First-principles data

Hf3S10Ti2 in C2/m, freestanding sheet, 2 layers | r2SCAN meta-GGA | electron affinity χ 5.7 eV
β-H3RbSi(110) surface, 14.0 Å film | PBEsol+D3(BJ) | electron affinity χ 1.9 eV
CdMgO6Zn4(100) surface in C2/m, 19.5 Å film | r2SCAN meta-GGA | electron affinity χ 4.2 eV
SbSeO in C2, sheet, 1 layer | HSE06+D3(BJ) | electron affinity χ 3.3 eV
Bi4S5Se(010) surface in C2/m, 6.1 Å film | SCAN | electron affinity χ 4.7 eV
AlB5N6(100) surface in C2, 4.0 Å film | r2SCAN meta-GGA | electron affinity χ 6.0 eV
CdMgSe3Zn(10-10) surface in P63mc, 3.6 Å film | r2SCAN+D3(BJ) | electron affinity χ 3.2 eV
artroeite (AlF3H2O2Pb), (010) surface plane, 11.6 Å film | r2SCAN meta-GGA | electron affinity χ 2.5 eV
Li2PtH6 in Fm-3m, (111) surface, 11.4 Å film | WC | electron affinity χ 3.0 eV
SrMoO4 in Cmcm, (100) surface, 3.8 Å film | DFT (PBEsol) | electron affinity χ 2.9 eV
Cd5Te6Zn(10-10) surface in P31m, 20.4 Å film | r2SCAN+rVV10 | electron affinity χ 3.9 eV
Br5Fr2Na3(010) surface in C2/m, 9.3 Å film | HSE12 | electron affinity χ 1.8 eV
Cu2SeSnTe3Zn(010) surface in Cm, 4.2 Å film | r2SCAN meta-GGA | electron affinity χ 4.5 eV
AlAsGaN(110) surface in P2221, 3.6 Å film | HSE06 hybrid DFT | electron affinity χ 3.0 eV
As3BiS6 in P21/m, freestanding sheet, 2 layers | r2SCAN+D3(BJ) | electron affinity χ 4.4 eV
F4GeMg in P1, freestanding sheet, 2 layers | r2SCAN+rVV10 | electron affinity χ 2.0 eV
BeCdSe2 in Pmc21, (010) surface, 20.9 Å film | HSE12s | electron affinity χ 3.3 eV
Al4NP3(11-20) surface in R3m, 7.4 Å film | HISS | electron affinity χ 3.8 eV
In2AlNAs2 in I-4m2, (100) surface, 5.9 Å film | DFT (PBEsol) | electron affinity χ 4.6 eV
SnGeO4 in C2/m, (001) surface, 22.3 Å film | HSE12 | electron affinity χ 5.3 eV
Sr2ScNbO6 in P21/c, (010) surface, 8.5 Å film | rev-vdW-DF2 | electron affinity χ 3.3 eV
Al4GaN5(110) surface in I4/m, 18.3 Å film | HSE06 hybrid DFT | electron affinity χ 2.1 eV
BaCINO(001) surface in Pnma, 17.7 Å film | TM (remark: doubtful: the result may have an error that comes from the set-up or the analysis) | electron affinity χ 1.9 eV
Ag2Ba2CaS4(010) surface in C2/m, 8.1 Å film | SOGGA | electron affinity χ 2.8 eV
AlGa3PSb3(11-20) surface in P3m1, 6.3 Å film | r2SCAN meta-GGA | electron affinity χ 4.5 eV
anticotunnite Cs2S(110) surface, 13.5 Å film | HSE06 hybrid DFT | electron affinity χ 0.8 eV
K3F2Br in Immm, (100) surface, 10.7 Å film | r2SCAN meta-GGA | electron affinity χ 0.9 eV
BrSbSr2(11-20) surface in R-3m, 11.9 Å film | r2SCAN meta-GGA | electron affinity χ 2.7 eV
AsGa2In2P3(010) surface in Cm, 4.0 Å film | HSE06 hybrid DFT | electron affinity χ 3.5 eV
CsZnBr3 in C2/m, (001) surface, 11.6 Å film | DFT (PBEsol) | electron affinity χ 2.4 eV
Ge2Lu2O7(110) surface in C2/m, 10.7 Å film | r2SCAN meta-GGA | electron affinity χ 2.9 eV
AlO3Si(10-10) surface in P-31m, 16.4 Å film | r2SCAN meta-GGA | electron affinity χ 1.7 eV